First-principles data

With DFT-HSE06, we obtain for La3In2Ga3O12 (space group Ia-3d) a calculated smallest direct band-gap energy Eg,dir of 4.55 eV and a calculated fundamental gap including spin–orbit effects of 4.54 eV.

Calculations on ScGaO3 (space group C2/c) with DFT-HSE06 yield a calculated smallest direct band-gap energy Eg,dir of 5.42 eV and a calculated fundamental gap including spin–orbit effects of 5.30 eV.

When As2S3 (phase not stated) is measured, the smallest direct gap is 2.9 eV (single crystal, 10 K, strong direct-transition edge, optical absorption). With r2SCAN+rVV10, we obtain for diarsenic trisulfide (space group C2/m) a calculated smallest direct band-gap energy Eg,dir of 1.10 eV.

With DFT-r2SCAN, we obtain for Na2Lu3(TeO3)4I3 (space group P2/c) a calculated smallest direct band-gap energy Eg,dir of 2.67 eV and a calculated fundamental gap including spin–orbit effects of 2.39 eV.

With DFT-HSE06, we obtain for KRa2BiO5 (space group Immm) a calculated smallest direct band-gap energy Eg,dir of 2.68 eV, a calculated fundamental gap including spin–orbit effects of 2.61 eV and a calculated lowest direct energy gap with spin–orbit effects of 2.67 eV.

Calculations on RbCaMnBr5 (space group C2/c) with DFT-HSE06 yield a calculated smallest direct band-gap energy Eg,dir of 5.22 eV.

With DFT-HSE06, we obtain for thallium dodecahydro-closo-dodecaborate (space group Fm-3) a calculated smallest direct band-gap energy Eg,dir of 5.75 eV, a calculated fundamental gap including spin–orbit effects of 4.70 eV and a calculated lowest direct energy gap with spin–orbit effects of 5.09 eV.

With GW (G₀W₀@r2SCAN), we obtain for Sr3Ga2O6 (space group I4/mmm) a calculated smallest direct band-gap energy Eg,dir of 4.14 eV, a Z_VBM of 0.77, a quasiparticle residue at the bottom of the conduction band of 0.83, a calculated fundamental gap including spin–orbit effects of 3.41 eV and a calculated lowest direct energy gap with spin–orbit effects of 4.13 eV.

With DFT-HSE06, we obtain for Mn3Si2Te6 (space group P-31c) a calculated smallest direct band-gap energy Eg,dir of 1.51 eV and a calculated fundamental gap including spin–orbit effects of 1.06 eV.

With DFT-HSE06, we obtain for Tl6TeO12 (space group R-3) a calculated smallest direct band-gap energy Eg,dir of 0.81 eV, a calculated fundamental gap including spin–orbit effects of 0.81 eV and a calculated lowest direct energy gap with spin–orbit effects of 0.81 eV.

With DFT-HSE06, we obtain for BaCeAgSe3 (space group Cmcm) a calculated smallest direct band-gap energy Eg,dir of 2.52 eV.

With DFT-HSE06, we obtain for SrCu2TiS4 (space group I222) a calculated smallest direct band-gap energy Eg,dir of 1.29 eV and a calculated fundamental gap including spin–orbit effects of 1.29 eV.